Q: What does HSE06 on r2SCAN geometries give for the O PKA in alumina (Al2O3) (corundum, CN = 4 (Al), 190 atoms, 0 K, one run with E_PKA = 39.1 eV, direction [-0.23 1 -0.77 0.51], 55° off a PKA-to-ligand vector, impact parameter b = 0.7 Å to O 2.6 Å ahead) (remark: not checked against measurements)?
A: The stored energy E_stored of the displacement damage after structural relaxation is 11.26 eV.

Q: What does HSE06 on r2SCAN geometries give for an O atom (bonded to 1 In and 4 Zn; 3.61 Å from the defect) at an O vacancy (charge 0; the missing O was bonded to 1 In and 3 Zn; nearest metals Zn at 1.8 Å, Zn at 1.8 Å, Zn at 1.8 Å, In at 2.2 Å and Zn at 3.1 Å) in amorphous In-Zn oxide (In:Zn = 1:3) (remark: such values missed their lab check; a learned potential made the glass; includes a lasting rearrangement of the glass)?
A: The ¹⁷O NMR quadrupolar coupling parameter C_Q is 2.39 MHz.

Task: estimate the DFT (LDA) result for wurtzite AlN with Zn on 16.7% of the cation sites and V on 8.33% of the cation sites (stress-free, one quasi-random Al36Zn8V4N48 cell, single domain) (remark: not checked against measurements; the gap is narrow, which makes responses unsure).
Answer: stiffness matrix element C11 348 GPa, stiffness matrix element C12 143 GPa, stiffness matrix element C13 118 GPa, stiffness matrix element C33 331 GPa and stiffness matrix element C44 95 GPa

Q: What does ωB97M-V//r2SCAN+rVV10 give for the reaction O-SiH(NMe2)2* + H2O → O-SiH(NMe2)(OH)* + HNMe2 (co-reactant's ligand exchange; following O-H* + SiH(NMe2)3 → O-SiH(NMe2)2* + HNMe2; the grafted Si is bonded to one O of the surface) on a-SiO2 surface, OH coverage 4.1 nm⁻² (surface cell area 1.45 nm²) (remark: r2SCAN+rVV10 missed its lab check on barriers; a higher saddle may lie on the way; one patch of a glass that a learned potential made)?
A: The E_a (relative to the adsorbed state) is 0.48 eV, the E_TS relative to separated reactants is 0.01 eV and the ΔE‡_overall, largest rise from any state to a subsequent one, desorption step included is 0.48 eV.

Q: What does r2SCAN+rVV10 give for trisilylamine adsorbed on bare NiAl(110) (coverage 1.08 × 10¹⁴ cm⁻², molecular state) (remark: at best metastable, as a reacted form is lower in r2SCAN+rVV10)?
A: The minimum non-bonding separation of adsorbate H from surface Al is 2.91 Å and the largest change in Si-N bond length on adsorption is 0.013 Å.

Q: What does DFT-r2SCAN give for copper at an interstitial site (Cu_i) in ditungsten carbide (W2C) [No. 162]?
A: The Cu Bader charge is -0.28 e, the magnetic moment on the Cu atom is 0.0 Bohr magnetons, the V_rel is 10.0 Å^3, the nearest Cu–C separation is 2.22 Å and the nearest Cu–W separation is 2.42 Å.

Task: estimate the LAK ΔSCF on r2SCAN geometries result for an O atom (neighbours Zn at 1.98 Å (which has 4 O), In at 2.12 Å (4 O), In at 2.12 Å (6 O), In at 2.35 Å (5 O); 3.92 Å from the defect) at interstitial H (charge -1; as H on metal; nearest metals In at 1.8 Å, In at 1.9 Å, Zn at 2.2 Å, Zn at 2.9 Å and Zn at 3.2 Å) in amorphous multicomponent oxide with In, Ga and Zn cations in a mole ratio of 1:1:2 (remark: not checked against measurements; a learned potential made the glass; usually not the lowest form at this charge; includes a lasting rearrangement of the glass; without the cell's charged background, about 0.2 eV higher per unit of positive charge).
Answer: ΔE_B(O 1s) with respect to the pristine-film O average -0.17 eV

Task: estimate the DFT-HSE06 result for a chromium dopant on a gallium site (Cr_Ga) in IGZO (InGaZnO4) [No. 10] (Ga and Zn ordered in rows, charge 0, spin 3/2, about Cs symmetry, nucleus: Ga with 5 O at 1.86 to 2.20 Å, 3.36 Å from the atom with the most spin, mean of 2 alike).
Answer: e²qQ/h for ⁶⁹Ga 13.8 MHz, electric field gradient asymmetry parameter 0.33, spin density integrated over the atom's Voronoi cell 0.007 electrons, site-projected net spin of s character (PAW sphere) 0.004 electrons, p-orbital spin population in the atom's PAW sphere 0.003 electrons and d-projected spin magnetization within the atom's PAW sphere 0.001 electrons